{"compound": "rhombohedral ScFeCr2O6", "space_group": "R3", "method": "DFT-PBEsol", "remark": "not the ground state", "reflectance at 589 nm [%]": 24.25, "refractive index at 589 nm": 2.740, "extinction coefficient at 589 nm": 0.694, "refractive index at 193 nm": 1.877, "extinction coefficient at 193 nm": 1.393}
{"compound": "tetragonal V5Ru4Pt", "space_group": "P4/mmm", "method": "BEEF-vdW", "reflectance at 589 nm [%]": 61.70, "refractive index at 589 nm": 4.651, "extinction coefficient at 589 nm": 4.079, "refractive index at 193 nm": 0.860, "extinction coefficient at 193 nm": 2.548}
{"compound": "rhombohedral NaGaTe2", "space_group": "R-3m", "method": "DFT-PBEsol", "reflectance at 589 nm [%]": 40.89, "refractive index at 589 nm": 4.042, "extinction coefficient at 589 nm": 1.390, "refractive index at 193 nm": 1.059, "extinction coefficient at 193 nm": 2.147}
{"compound": "tetragonal Pb2SnZnTe4", "space_group": "P4/mmm", "method": "DFT-r2SCAN", "reflectance at 589 nm [%]": 63.35, "refractive index at 589 nm": 4.619, "extinction coefficient at 589 nm": 4.341, "refractive index at 193 nm": 1.324, "extinction coefficient at 193 nm": 1.470}
{"compound": "B19 TiPt", "space_group": "Pmma", "method": "SG4", "reflectance at 589 nm [%]": 49.34, "refractive index at 589 nm": 3.360, "extinction coefficient at 589 nm": 2.743, "refractive index at 193 nm": 1.564, "extinction coefficient at 193 nm": 2.424}
{"compound": "orthorhombic PtNO2F6", "space_group": "Cmmm", "system": "at 6 gigapascals", "method": "rev-vdW-DF2", "reflectance at 589 nm [%]": 15.90, "refractive index at 589 nm": 2.142, "extinction coefficient at 589 nm": 0.562, "refractive index at 193 nm": 2.353, "extinction coefficient at 193 nm": 0.848}
{"compound": "ZrIr", "space_group": "Pmma", "method": "DFT-r2SCAN", "remark": "doubtful: two programs disagree under PBEsol", "reflectance at 589 nm [%]": 54.86, "refractive index at 589 nm": 3.313, "extinction coefficient at 589 nm": 3.280}
{"compound": "trigonal Ga6P2NSb3", "space_group": "P3m1", "method": "DFT-PBEsol", "reflectance at 589 nm [%]": 38.76, "refractive index at 589 nm": 4.188, "extinction coefficient at 589 nm": 0.662, "refractive index at 193 nm": 1.047, "extinction coefficient at 193 nm": 2.474}
{"compound": "tetragonal Cs5AuO2Te", "space_group": "P4/mmm", "method": "LAK", "reflectance at 589 nm [%]": 15.72, "refractive index at 589 nm": 2.311, "extinction coefficient at 589 nm": 0.074, "refractive index at 193 nm": 1.466, "extinction coefficient at 193 nm": 0.903}
{"compound": "B2 TiRu", "system": "[111] axis strained uniaxially by -1%", "method": "TPSS", "reflectance at 589 nm [%]": 60.67, "refractive index at 589 nm": 5.614, "extinction coefficient at 589 nm": 3.654, "refractive index at 193 nm": 0.843, "extinction coefficient at 193 nm": 2.790}
{"compound": "K2NiF4-type Ba2ZrO4", "system": "[001] axis strained uniaxially by +1%", "method": "HSE06+BSE", "reflectance at 589 nm [%]": 13.59, "refractive index at 589 nm": 2.168}
{"compound": "cubic Yb3InC", "space_group": "Pm-3m", "method": "BEEF-vdW", "reflectance at 589 nm [%]": 53.47, "refractive index at 589 nm": 1.238, "extinction coefficient at 589 nm": 2.373, "refractive index at 193 nm": 0.631, "extinction coefficient at 193 nm": 1.285}
{"compound": "Mg2Y3", "space_group": "P4/mmm", "system": "at 4.5 GPa", "method": "revTPSS", "reflectance at 589 nm [%]": 55.04, "refractive index at 589 nm": 2.832, "extinction coefficient at 589 nm": 3.242, "extinction coefficient at 193 nm": 1.772}
{"compound": "TiIrSi", "space_group": "Pnma", "method": "TASK", "reflectance at 589 nm [%]": 51.63, "refractive index at 589 nm": 3.737, "extinction coefficient at 589 nm": 2.910, "refractive index at 193 nm": 2.001, "extinction coefficient at 193 nm": 2.117}
{"compound": "tetragonal Zr2WSi2", "space_group": "P4/mbm", "system": "+1.6% (001) biaxial strain", "method": "LAK", "reflectance at 589 nm [%]": 49.94, "refractive index at 589 nm": 3.420, "extinction coefficient at 589 nm": 2.791, "refractive index at 193 nm": 2.322, "extinction coefficient at 193 nm": 2.140}
{"compound": "trigonal Cd2SnSSe2", "space_group": "P-3m1", "method": "r2SCAN+rVV10", "reflectance at 589 nm [%]": 50.99, "refractive index at 589 nm": 2.961, "extinction coefficient at 589 nm": 2.912, "refractive index at 193 nm": 0.977, "extinction coefficient at 193 nm": 1.784}